## reaction Ni(iPr-amd)* → Ni(CH3CH(CH3)NC(CH3)NC(CH3)CH3)* + H* on Ni-terminated δ-Ni2Si(100) (axes b < a < c), iPr-amd: N,N'-diisopropylacetamidinate
rev-vdW-DF2 results
remark: this method missed its lab check
transition-state energy relative to the adsorbed reactant: 0.62 eV

## the reaction Al(Me-amd)(CH3)* → Al(Me-amd)* + CH3* on Al-terminated θ-CuAl2(001) precovered with 8.2 N per nm², 1.46 nm² cell, Me-amd: N,N'-dimethylacetamidinate
RPBE//rev-vdW-DF2 results
remark: the surface itself rearranges; the saddle has no imaginary mode on a rigid slab; the search may have missed a lower arrangement of the layer; may include a further rebuilding of the surface
transition-state energy relative to the adsorbed reactant: 1.54 eV
Ea,rev (from separately adsorbed products): 1.64 eV

## reaction SiHOCH(CH2N(CH3)2)(CH3)* → dmap* + SiH* on Ni/Si-terminated NiSi(010) (axes b < a < c), dmap: 1-dimethylamino-2-propoxide
rev-vdW-DF2 results
remark: this method missed its lab check
transition-state energy relative to the adsorbed reactant: 0.02 eV

## reaction C2H6* → 2 CH3* on Si-terminated C54-TiSi2(111)
rev-vdW-DF2 results
remark: this method missed its lab check
transition-state energy relative to the adsorbed reactant: 2.55 eV
transition-state energy relative to the gas-phase reactant: 2.34 eV

## reaction Ru(Me-amd)* → Ru(CH3NC(CH3)NCH2)* + H* on Ru(0001), Me-amd: N,N'-dimethylacetamidinate
optB88-vdW//rev-vdW-DF2 results
remark: the same calculation in rev-vdW-DF2 missed its lab check
transition-state energy relative to the adsorbed reactant: 0.45 eV

## surface step AlH₃(N(CH₃)₃)* → AlH₂(N(CH₃)₃)* + H* on the W(110) surface
r2SCAN+rVV10//rev-vdW-DF2 results
remark: the same calculation in rev-vdW-DF2 missed its lab check; it probably has a faster way to split
transition-state energy relative to the adsorbed reactant: 0.09 eV
transition-state energy relative to the gas-phase reactant: -4.33 eV

## elementary step CH₂C(CH)CH₂* + * → CH₂C(C)CH₂* + H* on Mo(111)
optB88-vdW//rev-vdW-DF2 results
remark: the same calculation in rev-vdW-DF2 missed its lab check
transition-state energy relative to the adsorbed reactant: 0.46 eV

## surface reaction SiO(ads) → O(ads) + Si(ads) on Al/Co-terminated CoAl(110)
r2SCAN+rVV10//rev-vdW-DF2 results
remark: the same calculation in rev-vdW-DF2 missed its lab check; the slab's lower magnetic state isn't used
transition-state energy relative to the adsorbed reactant: 0.37 eV
transition-state energy relative to the gas-phase reactant: -2.86 eV

## CH₂CHCH* dissociation to CHCHCH* + H* on Si-terminated PtSi(011) (cell axes ordered b < a < c)
RPBE//rev-vdW-DF2 results
remark: the barrier may be too low, as DFT didn't follow the whole path
transition-state energy relative to the adsorbed reactant: 1.65 eV

## bond-breaking step that turns adsorbed AlH(CH₃)I into adsorbed Al(CH₃)I plus hydrogen adatom on Al/Sc-terminated Al₃Sc(111)
optB88-vdW//rev-vdW-DF2 results
remark: the same calculation in rev-vdW-DF2 missed its lab check
transition-state energy relative to the adsorbed reactant: 0.04 eV
transition-state energy relative to the gas-phase reactant: -1.87 eV

## reaction Hf(N(CH3)2)2* → Hf(CH3NCH2)(N(CH3)2)* + H* on Hf/N-terminated HfN(100)
r2SCAN+rVV10//rev-vdW-DF2 results
remark: the same calculation in rev-vdW-DF2 missed its lab check; the program warned about an electronic state; the barrier may be too low, as DFT didn't follow the whole path
transition-state energy relative to the adsorbed reactant: 0.57 eV

## elementary step NH₂N* + * → NHN* + H* on Cu(111)
r2SCAN+rVV10//rev-vdW-DF2 results
remark: the same calculation in rev-vdW-DF2 missed its lab check
transition-state energy relative to the adsorbed reactant: 1.25 eV

## reaction cyclo[CCHCHCHCH]* → CHCHCHCCH* on Si-terminated MnP-type RhSi(011) (axes b < a < c)
r2SCAN+rVV10//rev-vdW-DF2 results
remark: the same calculation in rev-vdW-DF2 missed its lab check
transition-state energy relative to the adsorbed reactant: 1.47 eV

## the reaction CH2CC* → CHCC* + H* on Si-terminated tetragonal MoSi2(112)
RPBE//rev-vdW-DF2 results
transition-state energy relative to the adsorbed reactant: 1.00 eV

## elementary step CH₂C(O)O* + * → CHC(O)O* + H* on Rh(211)
rev-vdW-DF2 results
remark: this method missed its lab check
transition-state energy relative to the adsorbed reactant: 0.75 eV

## elementary step Co(CO)(NO)* → Co(CO)* + NO* on CoSi(100) with mixed Co/Si termination
r2SCAN+rVV10//rev-vdW-DF2 results
remark: the same calculation in rev-vdW-DF2 missed its lab check; an earlier saddle may be higher; the slab's lower magnetic state isn't used
transition-state energy relative to the adsorbed reactant: 0.80 eV